Simulation summary

Within DFT-r2SCAN, ScIn<sub>2</sub>F<sub>6</sub> (No. 2) is found to have a nearest neighbours (Sc–F) of 1.98 Å and a nearest neighbours (In–F) of 2.10 Å.

Within DFT-r2SCAN, NaAgZrSe3 (P2_1/m) is found to have a nearest neighbours (Ag–Se) of 2.57 Å, a nearest neighbours (Zr–Se) of 2.67 Å and a nearest neighbours (Na–Se) of 3.06 Å.

RbNaZrBr<sub>6</sub> (No. 163) was studied in r2SCAN+rVV10, where its nearest neighbours (Zr–Br) equals 2.64 Å, its nearest neighbours (Na–Br) equals 2.92 Å and its nearest neighbours (Rb–Br) equals 3.36 Å.

Within DFT-r2SCAN, MgPd<sub>6</sub>Te (No. 123) is found to have a nearest neighbours (Pd–Pd) of 2.76 Å, a nearest neighbours (Mg–Pd) of 2.80 Å and a nearest neighbours (Pd–Te) of 2.81 Å.

Within DFT-r2SCAN, K<sub>2</sub>PaTeO<sub>6</sub> (No. 99) is found to have a nearest neighbours (Te–O) of 1.92 Å, a nearest neighbours (Pa–O) of 2.15 Å and a nearest neighbours (K–O) of 2.98 Å.

Within DFT-r2SCAN, Sr<sub>2</sub>GdCu<sub>2</sub>IrO<sub>8</sub> (No. 123) is found to have a nearest neighbours (Cu–O) of 1.92 Å, a nearest neighbours (Ir–O) of 1.92 Å, a nearest neighbours (Gd–O) of 2.42 Å and a nearest neighbours (Sr–O) of 2.72 Å.

Within r2SCAN+rVV10, Ca<sub>2</sub>Rh (No. 139) is found to have a nearest neighbours (Ca–Rh) of 2.94 Å.

Within DFT-r2SCAN, TlAg2VS4 (I-42m) is found to have a nearest neighbours (V–S) of 2.16 Å, a nearest neighbours (Ag–S) of 2.56 Å and a nearest neighbours (Tl–S) of 3.15 Å.

Within DFT-r2SCAN, CuWO<sub>4</sub> (copper tungstate) (No. 14) is found to have a nearest neighbours (W–O) of 1.83 Å and a nearest neighbours (Cu–O) of 1.86 Å.

Ti<sub>5</sub>NiSn<sub>2</sub> (No. 6) was studied in DFT-r2SCAN, where its nearest neighbours (Ti–Ni) equals 2.63 Å, its nearest neighbours (Ti–Ti) equals 2.66 Å and its nearest neighbours (Ni–Sn) equals 2.69 Å.

Ti<sub>8</sub>CuSb<sub>2</sub> (No. 12) was studied in DFT-r2SCAN, where its nearest neighbours (Ti–Cu) equals 2.61 Å, its nearest neighbours (Ti–Ti) equals 2.69 Å and its nearest neighbours (Ti–Sb) equals 2.82 Å.

Within DFT-r2SCAN, Sc<sub>4</sub>CoAg<sub>3</sub> (No. 123) is found to have a nearest neighbours (Sc–Co) of 2.78 Å and a nearest neighbours (Sc–Ag) of 2.94 Å.